Calculated properties

Formula & Space group & Case & Method & Remark & Result \\
\hline
ferroelectric orthorhombic HfO$_2$ & - & substitutional Al impurity at the Hf site adjacent to a H interstitial, charge +1, spin 1/2, about C1 symmetry, nucleus: Al with 5 O at 1.85 to 1.97 Å and 1 H at 2.12 Å, part of the defect, 2.47 Å from the atom with the most spin & PBEsol on HSE06 geometries & a lower, rearranged state exists; the electron may be partly the host's own & ²⁷Al C$_Q$ 5.32 MHz; Voronoi spin population of the atom 0.000 electrons \\
m-ZrO$_2$ & - & substitutional Hf impurity at the Zr site adjacent to a substitutional N impurity at the O site, charge +2, spin 1/2, on the O site with 3 Zr at a mean 2.09 Å, about C1 symmetry, nucleus: Zr with 7 O at 2.03 to 2.29 Å, 3.12 Å from the atom with the most spin & HSE06 hybrid DFT & the isotropic part lacks core polarization & axial hyperfine parameter b of ⁹¹Zr (defined by A∥ = a + 2b) -2.94 MHz \\
the gas-phase silylation MoH2Cp2 + SiHCl3 → MoH(SiCl3)Cp2 + H2 & - & - & PW6B95-D3(BJ)//ωB97X-D3(BJ) & not checked against measurements; part of the path wasn't followed, so the barrier may be higher & ΔH‡ (298 K, singlet path, vs. separated reactants) 133.4 kJ mol⁻¹ \\
β-Si$_3$N$_4$(0001) with 6.0 NH$_2$/nm² and 6.0 NH/nm² & - & band of the antisymmetric N-H stretch of weakly hydrogen-bonded NH2 bonded to Si (one mode per cell) at the reacting site after the step N-H* + Si(nPr)(OMe)3 → N-Si(nPr)(OMe)2* + MeOH, cell area 1.5 nm² & r2SCAN+rVV10 & the product may have lower forms & bond length averaged over the stretching bonds 1.011 Å; Cartesian IFC between the bonded atoms in the bond direction 41.8 eV/Å²; H···N/O hydrogen-bond distance 2.40 Å \\
Si–O bond cleavage in Si(OH)$_3$-OPO(OH)$_2$ (a cluster model of phosphosilicate glass) by H$_2$F$_3$⁻ in aqueous solution & - & 3 additional explicit water molecules, 1 M etchant, associative mechanism & ωB97M-V/SMD//B3LYP-D4 & this method missed its lab check & electronic energy of the entrance-channel complex relative to the separated-reactant asymptote -92.5 kJ mol⁻¹; electronic energy ΔE of transition state 1 (4 hydrogen transfers and Si–F bond formation) referenced to the free reactants -62.3 kJ mol⁻¹; ΔE$_{el}$ (separated reactants → INT1 adduct) -105.9 kJ mol⁻¹; second-step (2 H transfers) transition-state electronic energy relative to the reactants at infinite separation -67.4 kJ mol⁻¹; electronic energy of the second reaction intermediate (adduct) measured from the reactants at infinite separation -110.0 kJ mol⁻¹; electronic energy of TS3 (Si–O bond cleavage and H transfer) relative to separated reactants -82.9 kJ mol⁻¹ \\
Ni(EtCp)2 adsorbed on Al/Ni-terminated NiAl(110) precovered with 1.8 CH3CH(CH2)CH3 per nm² & - & surface cell area 1.64 nm² & optB88-vdW//rev-vdW-DF2 & the same calculation in rev-vdW-DF2 missed its lab check on clean surfaces; it binds differently on the clean surface & coverage-induced change in adsorption energy from the clean surface (positive if weaker) -0.32 eV \\
MFM capacitor at 0 V (ferroelectric: tetragonal P4mm PbZr$_{0.5}$Ti$_{0.5}$O$_3$ (001), both electrodes: Ni (001)) & - & 16 cation planes thick, ending in (Zr,Ti)O2 below and PbO above, ordered alloy, fcc Ni strained to fit the film, single domain, polarized toward the top interface, planes counted from the interface that the polarization points away from & r2SCAN+rVV10 & not checked against measurements & polar cation–anion offset (out of plane, cation plane no. 7) 0.35 Å; polar cation–anion offset (out of plane, cation plane no. 8) 0.46 Å; polar cation–anion offset (out of plane, cation plane no. 9) 0.35 Å; polar cation–anion offset (out of plane, cation plane no. 10) 0.46 Å; polar cation–anion offset (out of plane, cation plane no. 11) 0.35 Å; polar cation–anion offset (out of plane, cation plane no. 12) 0.46 Å \\
interstitial O near the interface of amorphous SiO2 on amorphous InGaZnO4 (model 2) & - & 5.1 Å into the amorphous SiO2 from interface 1, bonded to 2 Si at charge 0 & HSE06 hybrid DFT & one site in one model; the defect moves or rebonds away from this site & net spin moment, q = 0 0.00 μ_B; minimum bond length at the O atom (O–Si bond), charge state 0 1.615 Å; q$_{IAO}$(O), charge state 0 -0.91 e \\
clean rutile TiO$_2$(110) surface & - & surface Ti atom (bonded to 5 O, and to Cl of the adsorbate; 1.3 Å below the adsorbate-free surface's top heavy atom; one of 3 alike) beside the adsorbed product of the step TiCl4 → TiCl3* + Cl*, surface coverage 0.87 nm⁻² & PBEsol ΔSCF on r2SCAN+rVV10 geometries & its lab check passed, but had no case like this; its calibration, in a metal, may not carry over; the product may have lower forms; less sure, as electrons probably drifted into a level that the hole pulls down; less sure for a transition metal in a compound & BE(Ti 2p3/2) relative to E$_{vac}$ of the surface prior to adsorption (single-line experimental calibration) 463.40 eV \\
amorphous Al$_2$O$_3$ bearing 7.2 fluorine atoms per square nanometer & - & C atom (bonded to 3 H and Si; one of 3 alike) of intact adsorbed SiHMe3, surface coverage 0.90 nm⁻² & PBEsol ΔSCF on r2SCAN+rVV10 geometries & its lab check passed, but had no case like this; one small patch, and a learned potential made the glass; the surface is metastable, as it has a lower form & BE(C 1s) relative to E$_{vac}$ of the surface prior to adsorption (single-line experimental calibration) 290.32 eV \\
the reaction MoBr4* → MoBr3* + Br* on Si-terminated Mo3Si(110) precovered with 14.8 H per nm² & - & 1.35 nm² cell & optB88-vdW//rev-vdW-DF2 & the same calculation in rev-vdW-DF2 missed its lab check on clean surfaces' barriers; the layer rearranges into a higher form than its reference, and a lower one may exist & TS energy vs. gas-phase reactant -2.51 eV; TS energy shift, covered minus clean surface, gas-referenced 0.78 eV \\
diamond cubic Si & Fd-3m, cubic & substitutional S dopant adjacent to a substitutional Sn dopant, charge +1, spin 1/2, about C3v symmetry, nucleus: S with 3 Si at 2.41 to 2.42 Å and 1 Sn at 2.65 Å, part of the defect, 2.41 Å from the atom with the most spin & HSE06 hybrid DFT & probably depends on the cell's size & C$_Q$(³³S) 7.08 MHz; asymmetry parameter of the electric-field-gradient (EFG) tensor 0.00; Voronoi spin population of the atom 0.044 electrons; s-projected spin magnetization within the atom's PAW sphere 0.053 electrons; p contribution to the site's PAW-sphere spin magnetisation -0.018 electrons; d contribution to the site's PAW-sphere spin magnetisation 0.001 electrons \\
low-density a-InGaZnO$_4$ (ρ = 5.53 g/cm³) & - & In atom (with a share of the trapped electrons; neighbours O at 2.22, 2.23 and 2.26 Å; H at 1.82 Å; nearest metal In at 2.84 Å; 1.82 Å from the defect) at an O vacancy with one H 2.5 Å away (charge -1; as H on metal; the missing O was bonded to 4 In; the metals nearest to the vacant site are In at 1.9 Å, In at 2.0 Å, In at 2.5 Å, In at 2.7 Å and Ga at 3.6 Å) & r2SCAN meta-GGA & not checked against measurements; a learned potential made the glass; metals trap two of the electrons, and in HSE06 such forms are almost never as stable as charge +1; includes a lasting rearrangement of the glass; without the cell's charged background, about 0.2 eV higher per unit of positive charge; with the core hole its sign may differ & initial-state In 1s core-level shift (CLS) from the mean In binding energy in the defect-free film 0.34 eV; initial-state chemical shift of the In 1s XPS binding energy from the same atom's defect-free value -0.07 eV \\
pristine TiN(100) surface & - & reaction Ta(NMe2)5 → Ta(NMe2)4* + NMe2* (dissociative adsorption), 1.16 nm² surface cell & r2SCAN+rVV10 & the path was followed in a higher electronic state & ZPE(product) − ZPE(separated reactants) -0.06 eV \\
gaseous YCl3(thf) & - & name: trichloro(tetrahydrofuran)yttrium & binary-encounter-Bethe (BEB) theory on Hartree-Fock orbitals with an ωB97M-V threshold & not checked against measurements & Maxwellian electron-impact ionization rate coefficient at T$_e$ = 2 eV 3.8e-16 m³/s; Maxwellian electron-impact ionization rate coefficient at T$_e$ = 3 eV 3.8e-15 m³/s; Maxwellian electron-impact ionization rate coefficient at T$_e$ = 5 eV 2.8e-14 m³/s; Maxwellian electron-impact ionization rate coefficient at T$_e$ = 10 eV 1.6e-13 m³/s \\
C dangling bond with three Si back bonds near the interface of SiO$_2$ on 4H-SiC{0001} polar faces & - & 0.8 Å into the 4H-SiC from interface 2, the C face, (000-1), of 4H-SiC against SiO2, total charge 0, reaction: C-H + HF → C-F + H2 & r2SCAN + harmonic transition-state theory & one path at one site in one model; an end point may not be fully relaxed; only H's modes are counted; no tunnelling; not checked against measurements & H/D KIE for the forward step at 125 °C 3.8; H/D KIE for the forward step at 400 °C 2.1; ratio of reverse rate constants for H and D, k$_r$(H)/k$_r$(D), at 400 °C 1.3 \\
α-cristobalite SiO$_2$(101) with 4.9 Q³ silanols/nm² & - & C atom (in C7H9Mn; bonded to 3 C and Mn) of the adsorbed product of the step O-H* + Mn(EtCp)2 → O-Mn(EtCp)* + EtCpH, surface coverage 0.61 nm⁻² & HSE06 ΔSCF on r2SCAN+rVV10 geometries & not checked against measurements; the free molecule's spin state is unsure; the product may have lower forms & C 1s core-level shift with respect to C bound to 4 H atoms in gaseous CH$_4$ -1.24 eV \\
transition state of the gas-phase protolysis Rh(EtCp)(chd) + HCOOH → Rh(HCOO)(chd) + EtCpH & - & singlet path; EtCpH: 1-ethylcyclopentadiene, chd: 1,3-cyclohexadiene & ωB97X-D3(BJ) & - & length of the breaking Rh–C bond 2.27 Å; breaking-bond Rh-C MBO 0.77; length of the breaking H–O bond 1.24 Å; breaking-bond H-O MBO 0.45; incipient Rh–O bond distance 2.15 Å; Mayer bond order between the bond-forming Rh and O atoms 0.31 \\
trigonal Ni$_2$Al$_3$ & P-3m1, trigonal & free-standing [0001] nanowire (d = 0.42 nm), 5 atoms/cell, cell formula Al$_3$Ni$_2$ & r2SCAN meta-GGA & magnetic here, unlike the bulk, perhaps spuriously; another spin state competes & largest atomic moment, m$_{max}$ 0.02 μ_B; lowest site magnetic moment (largest moment taken as positive) -0.02 μ_B; sum of local magnetic moments per 5-atom cell 0.00 μ_B \\
the reaction Rh(acac)(cod)* → Rh(cyclo[CCH2CH2CHCHCH2CH2CH])(acac)* + H* on Rh(211) precovered with 7.3 CO per nm² & - & 1.78 nm² cell, acac: acetylacetonate, cod: 1,5-cyclooctadiene & harmonic transition-state theory on RPBE//rev-vdW-DF2 & may be too fast, as any rise to the separated fragments isn't counted; the reactant is unbound in this method, so this means little & log₁₀ of the forward rate constant k$_f$ (s⁻¹) at 200 °C 1.4; log₁₀ of the forward rate constant k$_f$ (s⁻¹) at 300 °C 3.3; log₁₀ of the forward rate constant k$_f$ (s⁻¹) at 400 °C 4.6 \\
ZrSiO4 & I41/amd & interstitial C & HSE06 hybrid DFT & a lower state may be missing; the host's gap may be too narrow; this method missed its lab check & E(-/2-) - E$_{VBM}$ 4.47 eV; E$_{CBM}$ - E(-/2-) 1.99 eV \\
a Si dangling bond (backed by three Si) with added NH2 near the interface of Al2O3 on Si(001) & - & 0.9 Å into the Si from interface 1, the upper (001) face of Si against Al2O3 & HSE06 hybrid DFT & one site in one model; the passivant also bonds to other atoms; its depth differs with its charge & net spin moment, q = 0 0.00 μ_B \\
H interstitial near where Al$_2$O$_3$ meets the (110) face of In$_{0.5}$Ga$_{0.5}$As & - & 0.1 Å into the amorphous Al2O3 from interface 2, the lower (110) face of In0.5Ga0.5As against Al2O3, bonded to 1 As at charge +1, bonded to 1 As at charge -1 & HSE06 hybrid DFT & one site in one model & net spin moment, q = -1 0.00 μ_B; minimum bond length at the H atom (H–As bond), charge state -1 1.503 Å; q$_{IAO}$(H), charge state -1 0.00 e \\
the reaction CH4* → CH3* + H* on Al/Ir-terminated IrAl(110) precovered with 7.8 CH3 per nm² & - & 1.02 nm² cell & RPBE//rev-vdW-DF2 & not checked against measurements & surface reaction energy ΔE, each adsorbate in its own cell 2.08 eV \\
bilayer of GaSe-type GaInS2 (S-Ga-In-S from the bottom) on ZrS2 sliding from AbC AbbA to AbC BccB stacking & - & stacking sequence read from the bottom up, capital letters denote anions, lattice-matched by strain & HSE06-D3(BJ) on r2SCAN+rVV10 geometries & not checked against measurements & change in the electrostatic potential step (top vacuum minus bottom vacuum) 2.7 mV; switchable P_2D (half the absolute change in vertical dipole per area) 0.012 pC/m \\
monoclinic Ga$_2$O$_3$ & - & substitutional Pd impurity at the Ga site, at the Ga site with 6 O neighbors (average distance 2.00 Å), spin moment 1 μB in the 0 charge state and 2 μB in the -1 charge state & DD-r2SCAN & the host also self-traps holes; such values missed their lab check & emission FWHM at 0 K for hole capture in charge state -1 0.57 eV \\
amorphous In-Zn oxide (In:Zn = 1:2) & - & In atom (with a share of the trapped electrons; neighbours O at 2.11, 2.16, 2.24 and 2.26 Å; nearest metal In at 2.98 Å; 3.97 Å from the defect) at interstitial H (charge -1; as a hydroxyl; nearest metals Zn at 2.7 Å, In at 2.7 Å, Zn at 2.8 Å, Zn at 3.1 Å and Zn at 3.1 Å) & r2SCAN meta-GGA & such values missed their lab check, which had only other elements; a learned potential made the glass; it may ionize in a larger cell; metals trap two of the electrons, and in HSE06 such forms are almost never as stable as charge +1; includes a lasting rearrangement of the glass & C_Q(¹¹⁵In) 277 MHz; EFG tensor asymmetry 0.46 \\
amorphous GaZnO_x (Ga/Zn = 1/2) & - & O atom (bonded to 2 Ga and 1 Zn; 3.73 Å from the defect) at an O vacancy holding two H (charge 0; as two H on metals; the missing O was bonded to 4 Zn; nearest metals Zn at 1.6 Å, Zn at 1.8 Å, Zn at 2.3 Å, Zn at 2.6 Å and Zn at 3.4 Å) & LAK on r2SCAN geometries & such values missed their lab check; a learned potential made the glass & ¹⁷O NMR quadrupolar coupling parameter C_Q 4.29 MHz \\
bare (110)-oriented molybdenum surface & - & S atom (bonded to 2 O, and to Mo of the surface) of intact adsorbed SO2, surface coverage 0.89 nm⁻² & r2SCAN ΔSCF on r2SCAN+rVV10 geometries & at best metastable, as a reacted form is lower & S 2p3/2 BE (vs. E$_F$, one-point calibration to experiment) 164.25 eV \\
molybdenite (MoS$_2$) & P6$_3$/mmc, hexagonal & substitutional F impurity at the S site adjacent to a substitutional O impurity at the S site, 2H polytype, experimental lattice constants, charge state -1 & r2SCAN meta-GGA & - & mean Bader charge per atom for 2 Mo atoms lying 1.7 Å from the defect center 1.45 e; Q_Mo (Bader, single atom at r = 2.1 Å from the defect centre) 1.34 e; mean Bader charge per atom for 2 S atoms lying 3.3 Å from the defect center -0.62 e; mean Bader charge per atom for 2 S atoms lying 3.4 Å from the defect center -0.65 e; mean Bader charge per atom for 4 S atoms lying 3.5 Å from the defect center -0.65 e; mean Bader charge per atom for 2 S atoms lying 3.6 Å from the defect center -0.65 e \\
wurtzite AlN co-doped with Sr (8.33% of cation sites) and Hf (8.33% of cation sites) & - & σ = 0, Al$_{40}$Sr$_4$Hf$_4$N$_{48}$ SQS (one configuration), homogeneous P reversal, wurtzite → h-BN-like → inverted wurtzite & HSE06 on r2SCAN+rVV10 geometries & not checked against measurements & energy barrier to polarisation reversal, ΔE$_b$ 256.1 meV per formula unit \\
InP & F-43m & recoiling P atom, bonded to 4 In, 144-atom cell at 0 K, kicked along [0.75 0.4 1], 54° from pointing at a bonded neighbour, on a line that passes 1.4 Å from the P atom 3.9 Å ahead & r2SCAN molecular dynamics & not checked against measurements & stored energy E$_{stored}$ of the relaxed displacement damage from a primary knock-on atom of 10.9 eV 3.16 eV; stored energy E$_{stored}$ of the relaxed displacement damage from a primary knock-on atom of 11.9 eV 3.78 eV; stored energy E$_{stored}$ of the relaxed displacement damage from a primary knock-on atom of 14.3 eV 5.96 eV \\